Computed values

Within r2SCAN+U, CrNb(P2O7)2 [P1] (remark: the magnetic order is undecided) is found to have a maximum local moment m_max of 2.43 μB, a volume magnetization μ_0M of 0.13 T and a ferromagnetic stabilization energy relative to the lowest competing magnetic order of 0.0 meV per magnetic atom.
Au2As2P [C2/m] was studied in r²SCAN, where its crystal density equals 8.80 g cm⁻³ and its atomisation energy per atom equals 3.21 eV/atom.
Within r²SCAN, FeIr7 [Fm-3m] is found to have a reflectance at a wavelength of 58.4 nm from time-dependent density functional theory of 30.1 %, a reflectance at a wavelength of 30.4 nm from time-dependent density functional theory of 2.63 %, an absorption length at 58.4 nm (TDDFT) of 3.7 nm and an absorption length at 30.4 nm (TDDFT) of 13.5 nm.
Sr-hardystonite (Sr2ZnSi2O7) was studied in r2SCAN0, where its high-frequency dielectric constant ε_∞ equals 2.67, its min ω_opt(Γ) equals 76 cm-1 and its highest phonon frequency at Γ with the non-analytical term correction equals 1106 cm-1.
Within r2SCAN+rVV10, Ca3Ge2P4 [P2_1/c] is found to have a total magnetic moment per atom of 0.00 μB/atom.
Within r2SCAN+rVV10, the (001) surface of stannite Cu2ZnSiTe4 [I-42m] is found to have an ionization potential (IP) of 4.68 eV.
Zn2GeO4 [Pnma] was studied in HSE, where its high-frequency dielectric constant ε_∞ equals 3.07, its min ω_opt(Γ) equals 60 cm-1 and its highest phonon frequency at Γ with the non-analytical term correction equals 843 cm-1.
Within DD-r2SCANH with spin-orbit coupling, CaZrTi2O7 [P-1] is found to have a difference between the lowest direct and fundamental band gaps (E_dir − E_g) in DD-r2SCANH of 0.05 eV.
half-Heusler ScRhTe (temperature: 600, bands: hse06, carriers: holes, doping: 19) was studied in AMSET without the carriers' screening of phonons (r2SCAN's bands fitted to HSE06's, with spin-orbit coupling), where its Seebeck coefficient calculated with AMSET at 600 K and a hole concentration of 10¹⁹ cm⁻³ equals 308 μV/K, its peak thermoelectric power factor (PF) for holes calculated with AMSET at 600 K equals 30.9 μW/(cm K²), its peak thermoelectric power factor (PF) for holes along the most favorable axis calculated with AMSET at 600 K equals 30.9 μW/(cm K²), its p-type power factor anisotropy at 600 K (AMSET, best-axis peak over worst-axis value at the same doping) equals 1.0 and its ZT_max (p-type, T = 600 K, κ_ph assumed) equals 0.86.
A (21-31) slab of Ce6ScO12 [R-3] was studied in r²SCAN, where its surface energy γ equals 0.81 J/m².
CaO [Pm-3m] was studied in G0W0 from r2SCAN, where its computed direct QP gap (G₀W₀+SOC) equals 5.82 eV and its lowest direct bandgap relative to the fundamental bandgap (one-shot GW with spin-orbit interaction) equals 0.35 eV.
A (210) slab of AuSb [Fm-3m] was studied in r2SCAN+rVV10, where its surface energy γ equals 0.77 J/m².
Within r²SCAN, TiV3B8 [P6/mmm] is found to have a proportion of the positive part of the thermal expansion coefficient α at 300 K cancelled by phonons with Grüneisen parameter γ < 0, from the r2SCAN functional of 0.00 % and a mean linear thermal expansion coefficient at 300 K within the full quasi-harmonic approximation (r2SCAN) of 5.8 10⁻⁶/K.
Within r²SCAN, sulvanite-type Cu3VTe4 (temperature: 900, carriers: electrons, doping: 19) is found to have a ratio of the maximum n-type power factor along the best axis to the worst-axis power factor at the same carrier concentration (AMSET, 900 K) of 1.0, a maximum n-type thermoelectric figure of merit at 900 K for an assumed κ_L of 1.79, a CBM deformation potential E_def of 1.2 eV and an electronic contribution to the dielectric constant as entered in AMSET of 10.7.
Rb2KCrCl6 [Fm-3m] was studied in HSE, where its average volume per atom equals 30.1 Å3/atom.
Within r²SCAN, HfZr2Ni [Cmcm] is found to have a crystal density of 8.88 g cm⁻³, an energy relative to competing phases of 21 meV per atom, an atomisation energy per atom of 5.83 eV/atom and a density of states at the Fermi level of 1.09 per eV per atom.
YSbO4 [P2_1/c] was studied in r²SCAN, where its heat of formation equals -2.62 eV/atom.
In experiments on Gd2SiO5 (P21/c), the refractive index is 1.85 (298 K, Ce-activated). Gd2SiO5 [P21/c] was studied in HSE06, on the structure from r2SCAN, of the electrons alone, at long wavelengths, where its refractive index anisotropy (Δn) equals 0.041 and its optical refractive index equals 1.863.
NaCl-type LaSe was studied in Meep, on r2SCAN, where its polarization extinction ratio (PER) of the wire grid at 365 nm equals 2.8 dB and its wire-grid polarizer transmittance at 365 nm equals 82 %.
Measurements on BeO (P63mc) find a formation enthalpy of -599 kJ/mol (298 K). BeO [Fm-3m] was studied in r²SCAN, where its heat of formation equals -2.47 eV/atom.
Within r²SCAN, Co4GaGe3 [R3] is found to have a width of the spectral range with hyperbolic behavior of 0.00 eV, a CIE 1976 a,b chroma of 8, a L* of 77, a red–green coordinate a* of 1, a colour coordinate b* of 8 and a minimum plasma energy over polarizations of 2.69 eV.
Within the Boltzmann equation for a metal (on r2SCAN's electron-phonon coupling, with PBEsol's spin-orbit correction), Th5C [R-3m] is found to have an electron mean free path λ at 300 K (r2SCAN, with any SOC correction) of 2.9 nm, a phonon-limited electrical resistivity at 300 K (r2SCAN, including any spin-orbit correction) of 45.22 μΩ-cm, a r2SCAN resistivity of a square wire of width 8 nm at 300 K, including any spin-orbit correction of 50.3 μΩ-cm, a τ_Drude (300 K, r2SCAN, SOC-corrected where applicable) of 5.9 fs, a resistivity anisotropy ρ_max/ρ_min (r2SCAN, with any spin-orbit correction) of 1.50 and a phonon-limited resistivity at 300 K along the most conductive direction (r2SCAN, with any spin-orbit correction) of 40.18 μΩ-cm.
Within r2SCAN+U, MgV5O12 [P1] is found to have a heat of formation of -2.46 eV/atom.
InZr2Te4 [C2/m] was studied in r²SCAN, where its width of the transparency window above the lowest plasmon equals 0.00 eV, its width of the spectral range with hyperbolic behavior equals 0.22 eV, its CIE 1976 a,b chroma equals 9, its L* equals 59.2, its red–green coordinate a* equals 9 and its colour coordinate b* equals 0.0.